Compound & Space group & Functional & Remark & Result \\
\hline
tetragonal Mg4Zn5 & No. 139 & DFT (r2SCAN) & - & states at the Fermi level per eV per atom of its element (Zn 3d) 0.005 \\
Ag4Zn5Ga2 & P2/m & DFT (r2SCAN) & - & shear modulus 29.8 GPa; Young's modulus 80.6 GPa; Poisson ratio 0.35; density 8.56 g/cm³; hydrostatic bulk modulus 90.7 GPa; universal anisotropy index 0.80 \\
MgCd4O5 & I4/mmm & DFT (r2SCAN) & - & hole mass (in the ab plane) 1.2 m_e; hole mass (along c) 1.6 m_e \\
monoclinic LaNb(PO4)2(SO4) & No. 9 & DFT (r2SCAN) & - & electron density of states mass 7.1 m_e; effective density of conduction states at 300 K 4.7e+20 per cm³; distance to the next conduction band 0.06 eV; hole mass 5.0 m_e; hole density of states mass 6.2 m_e; effective density of valence states at 300 K 3.9e+20 per cm³ \\
rhombohedral Pd4Al3Si & No. 146 & DFT (r2SCAN) & metallic, and in good metals electrons carry most of the heat & bulk over shear modulus 2.29; longitudinal sound speed 5.87 km/s; transverse sound speed 3.08 km/s; mean sound speed 3.45 km/s; Debye temperature 424 K; minimum lattice thermal conductivity 1.1 W/(m K) \\
Ca5In2Sn & I4/mcm & DFT (r2SCAN) & - & elastic constant (C11) 52.3 GPa; elastic constant (C12) 21.3 GPa; elastic constant (C13) 23.2 GPa; elastic constant (C33) 35.4 GPa; elastic constant (C44) 22.6 GPa; elastic constant (C66) 28.0 GPa \\
orthorhombic Ca6Zn2Al & No. 71 & DFT (r2SCAN) & - & net magnetic moment 0.0 μB per atom \\
monoclinic Y2Au6In & No. 12 & DFT (r2SCAN) & - & states at Fermi level with spin-orbit coupling 0.34 per eV per atom \\
triclinic C32H28Ag2F2N2O4 & No. 2 & r2SCAN+rVV10 shifted to the HSE06 gap & - & refractive index at long wavelengths 1.78; electronic permittivity 3.18; refractive index at 589 nm 1.83; birefringence at long wavelengths 0.352; birefringence at 589 nm 0.396; Abbe number 24 \\
EuAuSb & P63/mmc & r2SCAN+rVV10 & - & colour CIELAB (L*) 77; colour CIELAB (a*) -2; colour CIELAB (b*) 3; colour CIELAB (C*) 4 \\
monoclinic RbBi & No. 14 & r2SCAN+rVV10 & - & hole mass (along b) 0.63 m_e; hole mass (at 4° from c) 4.5 m_e; hole mass (at 4° from the normal to the bc plane) 8.0 m_e \\
tetragonal Tl2AgCuI4 & No. 121 & r2SCAN+rVV10 & - & energy above hull 21 meV/atom; cohesive energy 2.70 eV/atom; density 7.09 g/cm³; formation energy with spin-orbit coupling -0.419 eV/atom \\